Calculated properties

| Formula | Space group | System | Method | Largest lasting moment of a d shell in the paramagnet [μB] | Largest instantaneous moment of a d shell [μB] | Mass enhancement of the quasiparticles |
|---|---|---|---|---|---|---|
| TiAuAl | I4mm | (110) surface, 6.2 Å film | PBEsol+DMFT | 0.577 | 1.726 | 1.385 |